Calculated properties

r2SCAN+rVV10 run on AsBa2SbZn in P21/m, monoclinic finished: hole mass (along b) = 0.11 m_e, hole mass (at 8° from c) = 0.54 m_e, hole mass (at 8° from the normal to the bc plane) = 1.6 m_e
r2SCAN+rVV10 run on C15H15N3O2S in P-1, triclinic finished: hole mass (at 30° from [1−10]) = 1.3 m_e, hole mass (at 13° from [110]) = 7.0 m_e
r2SCAN+rVV10 run on Br8Ge3K2 in C2/m, monoclinic finished: hole mass (along b) = 1.9 m_e, hole mass (at 11° from a) = 6.0 m_e, hole mass (at 11° from the normal to the ab plane) = 7.6 m_e
r2SCAN+rVV10 run on CeNa2S6Sb2 in C2/m, monoclinic finished: hole mass (along b) = 0.61 m_e, hole mass (at 9° from the normal to the bc plane) = 0.83 m_e, hole mass (at 9° from c) = 5.2 m_e
r2SCAN+rVV10 run on C21H14BrNO in P-1, triclinic finished: hole mass (along a) = 10 m_e
r2SCAN+U run on CuF7Na2V in Pnma, orthorhombic finished: hole mass (along b) = 6.4 m_e, hole mass (along a) = 7.0 m_e, hole mass (along c) = 9.3 m_e
DFT-r2SCAN run on ErMo2O8Tl in P-3m1, trigonal finished: hole mass (in the ab plane) = 5.0 m_e, hole mass (along c) = 0.81 m_e
DFT-r2SCAN run on Cd2K6O5 in Cm, monoclinic finished: hole mass (along b) = 14 m_e, hole mass (at 18° from a) = 19 m_e
r2SCAN+rVV10 run on BaPtS6 in P-1, triclinic finished: hole mass (at 8° from c) = 0.50 m_e, hole mass (at 16° from [1−10]) = 5.3 m_e, hole mass (at 12° from [110]) = 11 m_e
r2SCAN+U run on CrF6Tl3 in P21/c, monoclinic finished: hole mass (at 11° from the normal to the bc plane) = 4.4 m_e, hole mass (along b) = 6.2 m_e, hole mass (at 11° from c) = 6.7 m_e
r2SCAN+rVV10 run on C10H13ClN6O3 in P-1, triclinic finished: hole mass (at 18° from the normal to the ac plane) = 7.3 m_e, hole mass (at 11° from a) = 14 m_e
DFT-r2SCAN run on BiF6K2Na in P21/c, monoclinic finished: hole mass (along b) = 7.3 m_e, hole mass (at 8° from c) = 13 m_e, hole mass (at 8° from the normal to the bc plane) = 16 m_e